DFT (PBEsol) predicts that a neutral vacancy on the Sn sublattice (VSn) (next to 2 C) in Sn2Ge5C (#6) (32-atom cell, from the pure elements) has a ΔEf of 1.5 eV.

r2SCAN+D3(BJ) gives a Ra substitutional on Rb (RaRb) (next to 3 Cu, 4 K, 4 Rb and 3 Sb) in Rb3K2CuSb2 (#166) (1 in 12) (remark: doubtful) a substitutional energy of 0.6 eV.

r2SCAN meta-GGA predicts that a Te substitutional on Ga (TeGa) in alpha-AgGaO2 (1 in 13) (remark: doubtful) has a substitutional energy of 5.6 eV.

r2SCAN meta-GGA gives a P substitutional on S (P_S) (next to 2 Hf and 1 V) in Hf2ZrVS8 (#10) (1 in 16) a DOS within ~0.4 eV of EF of 0.154 states/eV per atom, a near-EF spin polarization of 50.12 %, a total spin magnetic moment of the cell of 1.011 Bohr magnetons and a largest single-site spin moment (m_max) of 1.145 Bohr magnetons.

EAM (force field) gives Fe3Pt5CoNi (Pm) an atomic volume of 13 A^3/atom.

vdW-DF2 predicts that Cs2NiCl5 (I4mm) has a total magnetic moment per atom of 0.1 μB/atom.

HSE06+D3(BJ) gives a sheet of TaWS3Se (Pm) (3 layers) (remark: doubtful) an E_vac − EF of 5.7 eV.

r2SCAN+D3(BJ) gives a two-dimensional crystal of GaSe2 (#2) (1 layer) a cleavage energy of 0.3 J/m².